DFT results

Au2CaSiGe (Fmm2); PET-OMat-S (machine-learned potential); ΔE_mix vs. I4/mmm CaAu2Ge2 and I4/mmm CaAu2Si2 -1.876 meV atom⁻¹